First-principles data

At the DFT (r2SCAN) level, the (0001) surface of IrPt3Sb8 in R-3 (11.2 Å film) (remark: doubtful) shows a density of states within about 0.2 eV of the Fermi level of 0.439 states/eV per atom.
According to DFT-PBEsol, a slab cut parallel to the (110) plane of HfPdCu (~7 Å thick) has a work function of 4.4 eV.